Q: What does DFT-r2SCAN give for the (1 0 0) surface of Heusler SnMnRh2 (Fm-3m) (MnSn termination above 2 Rh)?
A: The E_vac − EF is 4.15 eV.

Task: estimate the DFT-HSE06 result for Ag_i migration in ZnO (q = +1).
Answer: Em in the (0 0 1) plane 0.41 eV

Task: estimate the DFT-r2SCAN result for the (11-21) surface of Ru3LaSi2 (P6/mmm) (LaRu2Si2 termination above Ru).
Answer: E_vac − EF 3.90 eV

Task: estimate the r²SCAN with HSE06 band edges result for Ni at the Ge position in Sr3GeO5 (P4/ncc) (remark: further charges may be stable).
Answer: zero-phonon line (ZPL) for hole capture at q = -2 3.04 eV, E_rel (h⁺ capture at q = -2) 1.10 eV, mean phonon energy of the q → q + 1 hole-capture transition with q = -2 55 meV, lower bound to the Huang-Rhys S factor for hole capture at a centre in charge state -2 20.0, classical activation barrier to radiationless hole capture at a centre of charge -2 0.87 eV and luminescence band maximum for radiative capture of a hole by the defect with charge -2 1.95 eV

Task: estimate the DFT-r2SCAN result for a random alloy of Lu2Ru1.5Ti0.5O7 (Fd-3m).
Answer: heat of formation -2.71 eV/atom

Task: estimate the r²SCAN with HSE06 band edges result for interstitial H in CaGa2O4 (P21/c).
Answer: charge-state transition level (1-/1+) referenced to the VBM 3.98 eV and charge-state transition level (1-/1+) under the CBM 0.90 eV

Task: estimate the DFT-r2SCAN result for Ag and La on each other's sites in Ag2La2O5 (C2/m) (charge: 0).
Answer: ΔE for site exchange of a nearby atom pair 0.88 eV

Task: estimate the DFT-r2SCAN result for Fr2Zn5(HPO4)6·4H2O (P-1).
Answer: first-neighbor distance r(H–O) 0.97 Å, first-neighbor distance r(P–O) 1.50 Å, first-neighbor distance r(Zn–O) 1.93 Å and first-neighbor distance r(Fr–O) 3.12 Å

Q: What does DFT-HSE06 give for the (0 1 0) surface of Lu2Si2O7 (P21/c) (O termination above O and Lu, from the bulk band edges)?
A: The electron affinity is 1.75 eV.

Task: estimate the r²SCAN with HSE06 band edges result for Ba at the K position in VK3O3S (P21/m) (lattice site 2e (0.26, 0.25, 0.5), growth environment where the defect forms most readily) (remark: further charges may be stable).
Answer: formation energy ΔEf with the Fermi level at the center of the bandgap -0.27 eV

Q: What does r²SCAN+rVV10 give for the (0 1 0) surface of orthorhombic CaCsI3 (CsI termination above I, from the bulk band edges)?
A: The ionisation energy is 5.57 eV.

Task: estimate the DFT-r2SCAN result for the (1 1 0) surface of AlAu2Zr3 (Fd-3m) (a half-occupied layer of Au termination above Zr2Au2Al).
Answer: E_vac − EF 4.06 eV

Task: estimate the DFT-r2SCAN result for the (0 1 0) surface of PtF4 (Fdd2) (a half-occupied layer of F termination above a half-occupied layer of F and Pt).
Answer: surface energy σ 0.42 J/m²

Task: estimate the DFT-HSE06 result for interstitial H in ZnTe (F-43m).
Answer: charge-state transition level (1-/1+) referenced to the VBM 1.16 eV and charge-state transition level (1-/1+) under the CBM 1.16 eV

Q: What does r²SCAN+U give for a random alloy of LuNi0.5V0.5O3 (Pnma)?
A: The mean absolute spin magnetic moment within Ni atomic spheres is 1.66 μB and the mean absolute spin magnetic moment within V atomic spheres is 0.82 μB.

Task: estimate the DFT-HSE06 result for Al at the Hf position neighboring Zr at the Hf position in HfO2 (Pca21).
Answer: pair binding energy for Al_Hf× + Zr_Hf× → (Al_Hf-Zr_Hf)× (positive = bound) 0.01 eV and pair binding energy for Al_Hf′ + Zr_Hf× → (Al_Hf-Zr_Hf)′ (positive = bound) 0.02 eV